Calculations on an O atom (bonded to 2 H, and to Al of the surface) of intact adsorbed H2O on clean (0001) face of Al2O3 in the alpha phase (at a coverage of 0.73/nm²) with PBEsol ΔSCF on r2SCAN+rVV10 geometries (remark: not checked against measurements) yield an E_B(O 1s) − E_B(O 1s of O bonded to 2 H in gas-phase H2O) of 1.00 eV.

With RPBE ΔSCF on r2SCAN+rVV10 geometries, we obtain for an O atom (in Cl3OW; bonded to W, and to Al of the surface) of reacted WOCl4 (split into Cl3OW (on Al and Ru) and Cl (on Al and Ru)) on bare, unpassivated (110) RuAl (at a coverage of 1.00/nm²) (remark: not checked against measurements; other products may be lower) a chemical shift of the oxygen 1s binding energy relative to oxygen bonded to tungsten in WOCl4 vapour, corrected by adding the work function of the adsorbate-free surface of -3.79 eV.

With HSE06 ΔSCF, we obtain for an O atom (bonded to 4 Hf at 2.11 to 2.52 Å; 2.5 Å from the defect's centre; 2.6 Å into the monoclinic HfO2 from the interface) at an O vacancy (charge 0; 1.5 Å into the monoclinic HfO2 from the interface) in a stack of monoclinic HfO2(001) slab supported on non-crystalline SiO2 (remark: atoms' shifts narrowly missed their lab check; one small model of the interface) an O 1s BE shift vs. the same atom without the defect of 0.04 eV.

Calculations on an O atom (neighbours Ga at 1.84 Å (which has 4 O), In at 2.09 Å (4 O), In at 2.14 Å (5 O); 2.75 Å from the defect) at an O vacancy (charge +2; the missing O was bonded to 2 In and 1 Ga; nearest metals In at 2.1 Å, In at 2.3 Å, Ga at 2.7 Å, Ga at 3.3 Å and Ga at 3.9 Å) in amorphous InGaZnO4 of low density (4.75 g/cm³) with LAK ΔSCF on r2SCAN geometries (remark: not checked against measurements; a learned potential made the glass; without the cell's charged background, about 0.2 eV higher per unit of positive charge) yield an O 1s core-level binding energy shift relative to the O average in the defect-free film of 0.19 eV.

Calculations on an O atom (in C4H11O3Si; bonded to C and Si; accepting an H bond from O) of the adsorbed product of the step O-Si(OEt)3* + H2O → O-Si(OH)(OEt)2* + EtOH (earlier: Si(OEt)4 binds at O-H and loses OEt as EtOH) on (101) surface of α-cristobalite SiO2 with a single-silanol density of 4.9 nm⁻² (at a coverage of 0.61/nm²) with r2SCAN ΔSCF on r2SCAN+rVV10 geometries (remark: not checked against measurements; the product may have lower forms) yield an O 1s BE shift from O bonded to C and Si in TEOS vapor of 0.64 eV, an initial-state part of the O 1s shift (relative to O bonded to C and Si in gaseous Si(OEt)4) of 1.23 eV and a final-state (screening) part of the O 1s shift (relative to O bonded to C and Si in gaseous Si(OEt)4) of -0.59 eV.

With r2SCAN ΔSCF on HSE06 geometries, we obtain for an O atom (bonded to 2 Si at 1.63 to 1.64 Å with an angle of 132°; 2.5 Å from the defect's centre; 2.8 Å into the amorphous SiO2 from the interface) at an O vacancy (charge 0; 2.7 Å into the amorphous SiO2 from the interface) in a stack of model structure 3 for the SiO2-on-Si(001) system (remark: atoms' shifts narrowly missed their lab check; one small model of the interface) an O 1s BE shift vs. the same atom without the defect of -0.32 eV.

With HSE06 ΔSCF on r2SCAN geometries, we obtain for an O atom (neighbours Zn at 1.99 Å (which has 4 O), Zn at 2.04 Å (5 O), Zn at 2.05 Å (5 O), In at 2.14 Å (5 O); 3.56 Å from the defect) at an O vacancy (charge 0; the missing O was bonded to 2 In and 2 Zn; nearest metals In at 1.7 Å, Zn at 2.3 Å, In at 2.5 Å, Zn at 2.6 Å and Zn at 3.1 Å) in amorphous indium-zinc oxide (1:3 In:Zn) (remark: not checked against measurements; a learned potential made the glass; it may ionize in a larger cell; includes a lasting rearrangement of the glass) an O 1s core-level binding energy shift relative to the O average in the defect-free film of -0.24 eV.

Calculations on an O atom (bonded to 1 Si at 1.65 Å and 3 Y at 2.22 to 2.62 Å; 1.0 Å into the amorphous Y2O3 from the interface) in a stack of amorphous Y2O3 on amorphous SiO2 with r2SCAN ΔSCF on HSE06 geometries (remark: atoms' shifts narrowly missed their lab check; one small model of the interface) yield an O 1s binding energy shift relative to the average inside the amorphous Y2O3 of 1.48 eV.

With HSE06 ΔSCF on r2SCAN geometries, we obtain for an O atom (neighbours Ga at 1.85 Å (which has 4 O), Zn at 1.90 Å (4 O), Zn at 1.92 Å (4 O), In at 2.63 Å (4 O); 3.37 Å from the defect) at an O vacancy holding one H (charge -1; as H on metal; the missing O was bonded to 2 In and 1 Ga; nearest metals In at 1.4 Å, In at 1.8 Å, Ga at 2.3 Å, Zn at 3.4 Å and Zn at 3.4 Å) in amorphous InGaZnO_x (In/Ga/Zn molar ratio 1/3/2) (remark: not checked against measurements; a learned potential made the glass; metals trap two of the electrons, and in HSE06 such forms are almost never as stable as charge +1; without the cell's charged background, about 0.2 eV higher per unit of positive charge) an O 1s core-level binding energy shift relative to the O average in the defect-free film of -0.13 eV.

With PBEsol ΔSCF on HSE06 geometries, we obtain for an O atom (bonded to 2 Si at 1.61 to 1.67 Å with an angle of 139°; 3.3 Å from the defect's centre; 0.7 Å into the amorphous SiO2 from the Si/SiO2 interface at the channel's upper face) at a Si dangling bond (backed by three Si, a centre of the Pb family) (charge 0; spin moment 1 μB; 0.8 Å into the Si from the Si/SiO2 interface at the channel's upper face) in a stack of HfO2/SiO2/(110) Si heterostructure (remark: atoms' shifts narrowly missed their lab check; one small model of the interface; the mean of any spin-split line) an O 1s BE shift vs. the same atom without the defect of -0.02 eV.

Calculations on an O atom (bonded to 1 Ga at 1.78 Å and 2 Zn at 1.95 to 1.96 Å; 4.0 Å from the defect's centre; 1.3 Å into the amorphous InGaZnO4 from the interface) at an O vacancy with added N (charge +2; spin moment 1 μB; 2.6 Å into the amorphous InGaZnO4 from the interface) in a stack of amorphous InGaZnO4 with an amorphous Al2O3 overlayer with HSE06 ΔSCF (remark: atoms' shifts narrowly missed their lab check; one small model of the interface; the mean of any spin-split line; includes a wider rearrangement of the stack; atoms move off their sites) yield an O 1s CLS vs. mean BE inside defect-free a-InGaZnO4 of 0.74 eV.

Calculations on a Zn interstitial in wurtzite ZnO (P6_3mc) (charge +2, atom: O with 5 Zn at 2.03 to 2.14 Å, 2.0 Å from the defect) with HSE06 ΔSCF on r2SCAN geometries (remark: such values missed their lab check) yield an O 1s core-level shift (CLS) referenced to the ideal bulk crystal of 1.19 eV.

With HSE06 ΔSCF, we obtain for an O atom (bonded to 2 Si at 1.61 to 1.62 Å with an angle of 160°; at the interface) in a stack of SiO2/relaxed Si0.25Ge0.75(001) (remark: atoms' shifts narrowly missed their lab check; one small model of the interface; the alloy is an ordered stand-in) an O 1s binding energy shift relative to the average inside the amorphous SiO2 of -1.13 eV.

Calculations on an O atom (neighbours Ga at 1.84 Å (which has 4 O), In at 2.13 Å (6 O), In at 2.19 Å (6 O); 2.58 Å from the defect) at interstitial H (charge -1; as H on metal; nearest metals In at 1.8 Å, Ga at 2.6 Å, Zn at 2.7 Å, Zn at 2.7 Å and In at 2.7 Å) in amorphous InGaZnO_x (In/Ga/Zn molar ratio 2/1/1) with r2SCAN ΔSCF (remark: not checked against measurements; a learned potential made the glass; usually not the lowest form at this charge; includes a lasting rearrangement of the glass; without the cell's charged background, about 0.2 eV higher per unit of positive charge) yield an O 1s core-level binding energy shift relative to the O average in the defect-free film of -0.59 eV.

Calculations on an O atom (bonded to C, and to Si and Ti of the surface) of intact adsorbed EtCOOH on bare C54-TiSi2(001) (coverage 0.64 per nm²) with r2SCAN ΔSCF on r2SCAN+rVV10 geometries (remark: not checked against measurements; the thin slab distorts; the surface is metastable, as it has a lower form; a bond of the surface opens) yield a core-level O 1s binding-energy shift (relative to O bonded to C in gaseous EtCOOH, after adding the adsorbate-free surface's work function) of -2.21 eV, an initial-state part of the O 1s shift (relative to O bonded to C in gaseous EtCOOH, after adding the adsorbate-free surface's work function) of 1.25 eV and a final-state (screening) part of the O 1s shift (relative to O bonded to C in gaseous EtCOOH, after adding the adsorbate-free surface's work function) of -3.46 eV.

With HSE06 ΔSCF on r2SCAN+rVV10 geometries, we obtain for an O atom (in C3H9HfO3; bonded to C and Hf) of the adsorbed product of the step O-H* + Hf(OMe)4 → O-Hf(OMe)3* + MeOH on hydroxylated monoclinic HfO2(-111), with 2.3 terminal OH and 2.3 bridging OH per nm² (coverage 0.76 per nm²) (remark: not checked against measurements; the product may have lower forms) an O 1s binding energy shift relative to O bonded to C and Hf in gas-phase Hf(OMe)4 of -0.11 eV.

Calculations on an O atom (neighbours Ga at 1.86 Å (which has 4 O), In at 2.12 Å (5 O), In at 2.28 Å (6 O), In at 2.47 Å (5 O); 2.33 Å from the defect) at interstitial H (charge -1; as H on metal; nearest metals In at 1.9 Å, Zn at 1.9 Å, Zn at 2.4 Å, In at 2.5 Å and Ga at 3.2 Å) in amorphous InGaZnO_x (In/Ga/Zn molar ratio 5/1/6) with LAK ΔSCF on r2SCAN geometries (remark: not checked against measurements; a learned potential made the glass; usually not the lowest form at this charge; without the cell's charged background, about 0.2 eV higher per unit of positive charge) yield an O 1s core-level binding energy shift relative to the O average in the defect-free film of 0.20 eV.

With r2SCAN ΔSCF on r2SCAN+rVV10 geometries, we obtain for an O atom (bonded to H and C, and to Si of the surface) of intact adsorbed iPrOH on bare Si(100) p(2×2) surface with tilted dimers (at a coverage of 0.85/nm²) (remark: not checked against measurements) a core-level O 1s binding-energy shift (relative to O bonded to H and C in gaseous iPrOH) of 1.24 eV, an initial-state part of the O 1s shift (relative to O bonded to H and C in gaseous iPrOH) of 3.87 eV and a final-state (screening) part of the O 1s shift (relative to O bonded to H and C in gaseous iPrOH) of -2.63 eV.

With HSE06 ΔSCF, we obtain for an O atom (bonded to 2 Si at 1.62 to 1.64 Å with an angle of 132°; 4.3 Å from the defect's centre; 5.4 Å into the amorphous SiO2 from the interface) at an O vacancy (charge +2; 4.0 Å into the amorphous SiO2 from the interface) in a stack of SiO2 on 4H-SiC(11-20) (remark: atoms' shifts narrowly missed their lab check; one small model of the interface; not converged with the cell's size) an O 1s BE shift vs. the same atom without the defect of 1.12 eV.

Calculations on an O atom (neighbours Ga at 1.80 Å (which has 4 O), Ga at 1.85 Å (4 O), Zn at 2.06 Å (4 O); 3.22 Å from the defect) at an O vacancy (charge +2; the missing O was bonded to 2 Ga and 1 Zn; nearest metals Ga at 1.8 Å, Zn at 2.0 Å, Ga at 2.7 Å, Zn at 3.0 Å and Zn at 3.5 Å) in amorphous In-Ga-Zn oxide (In:Ga:Zn = 1:3:6) with HSE06 ΔSCF on r2SCAN geometries (remark: not checked against measurements; a learned potential made the glass; includes a lasting rearrangement of the glass; without the cell's charged background, about 0.2 eV higher per unit of positive charge) yield an O 1s core-level binding energy shift relative to the O average in the defect-free film of 0.03 eV.

With r2SCAN ΔSCF on HSE06 geometries, we obtain for an O atom (bonded to 1 H at 0.96 Å, 1 Zn at 2.14 Å and 2 Hf at 2.15 to 2.76 Å; bonded to the added H; 1.0 Å into the amorphous HfO2 from the interface) at interstitial H (charge +1; 0.2 Å into the amorphous HfO2 from the interface) in a stack of amorphous In3GaZn2O8 with an amorphous HfO2 overlayer (remark: atoms' shifts narrowly missed their lab check; one small model of the interface) an O 1s BE shift vs. the same atom without the defect of 2.43 eV.

Calculations on an O atom (neighbours Zn at 1.97 Å (which has 3 O), Zn at 2.00 Å (4 O), Zn at 2.00 Å (5 O), In at 2.29 Å (5 O); 2.99 Å from the defect) at an O vacancy holding one H (charge +1; as H on metal; the missing O was bonded to 1 In, 1 Ga and 1 Zn; nearest metals Ga at 1.8 Å, Zn at 1.9 Å, In at 2.2 Å, In at 3.5 Å and Ga at 3.5 Å) in amorphous InGaZnO_x (In/Ga/Zn molar ratio 2/1/2) with HSE06 ΔSCF on r2SCAN geometries (remark: not checked against measurements; a learned potential made the glass; without the cell's charged background, about 0.2 eV higher per unit of positive charge) yield an O 1s core-level binding energy shift relative to the O average in the defect-free film of -0.09 eV.